## SrRhZn, (100) thin film, ca. 9 Å thick, in the ordered crystal's own setting, outermost Rh sites occupied by Ru
HSE06 results
total magnetic moment per atom: 0.17 μB/atom

## double hexagonal close-packed FeH(11-20) slab, d_slab = 6.5 Å
r2SCAN+rVV10 results
total magnetic moment per atom: 1.33 μB/atom

## ZrMnP in Pnma, (010) surface, 3.6 Å film
HSE12 results
remark: doubtful: the result may owe much to the strain of another method's geometry
total magnetic moment per atom: 0.67 μB/atom

## ErZn, (110) film, about 7 Å thick, with Y for the outermost Er
r2SCAN results
total magnetic moment per atom: 0.53 μB/atom

## Ti8Mn2Co3Rh3 in I4/mmm, #139
PBEsol results
remark: doubtful
total magnetic moment per atom: 0.12 μB/atom

## ZrMnPt2 in I-4m2
vdW-DF-C09 results
total magnetic moment per atom: 0.89 μB/atom

## Fe7Co(100) slab in I4/mmm, #139, d_slab = 9.9 Å
r2SCAN results
total magnetic moment per atom: 2.60 μB/atom

## Hf2V2C3(001) slab in C2/m, #12, d_slab = 14.9 Å
HISS results
total magnetic moment per atom: 0.14 μB/atom

## RuPd2NiGe2 in P42/nmc, (100) surface, 3.7 Å film
PBEsol results
total magnetic moment per atom: 0.13 μB/atom

## Rb2ReCl6(111) slab in Fm-3m, #225, d_slab = 23.0 Å
HSE06 results
remark: not the ground state
total magnetic moment per atom: 0.33 μB/atom

## FePt2Pd2Ni3 in P2/m, #10
optB86b-vdW results
total magnetic moment per atom: 0.79 μB/atom

## VSnS4(001) slab in P2_1/c, #14, d_slab = 9.3 Å
PBEsol+SOC results
total magnetic moment per atom: 0.14 μB/atom

## RuFeIr3, (001) thin film, thickness t ≈ 10 Å (ordered-cell indices)
BEEF-vdW results
total magnetic moment per atom: 0.34 μB/atom

## URuSn in P-62m, #189
PBEsol+SOC results
total magnetic moment per atom: 0.37 μB/atom

## EuS2 in Immm, #71
r2SCAN results
total magnetic moment per atom: 2.00 μB/atom

## Co(0001) slab in P6/mmm, #191, d_slab = 8.8 Å
HSE06 results
remark: doubtful: the run may have ended in a false, metastable or unconverged electronic or spin state
total magnetic moment per atom: 1.93 μB/atom

## FeIrB, (100) film, about 8 Å thick (on the ordered crystal's own axes)
HSE06 results
total magnetic moment per atom: 1.00 μB/atom

## Mn2Sn3O8(110) slab in C2/m, #12, d_slab = 10.5 Å
PBEsol results
total magnetic moment per atom: 0.76 μB/atom

## GdNi2Pd2In in Imm2, #44
AM05+U results
total magnetic moment per atom: 1.17 μB/atom

## Ti2Co in I4/mmm, #139
BLYP results
total magnetic moment per atom: 0.06 μB/atom

## Cr2HfVN4 in R3m
HSE06 results
total magnetic moment per atom: 0.88 μB/atom

## Fe3Pt4Ni2 in C2/m, (100) surface, 15.7 Å film
AM05 results
total magnetic moment per atom: 1.29 μB/atom

## Ti2Ag3 in I4/mmm, #139
r2SCAN results
total magnetic moment per atom: 0.43 μB/atom

## TiCoRhAl in I-4m2, #119
r2SCAN results
total magnetic moment per atom: 0.25 μB/atom